Simulation summary

At the r²SCAN level, Ni5SrGe3 (space group Cmcm, No. 63) shows a magnetic moment per atom of 0.00 μB/atom.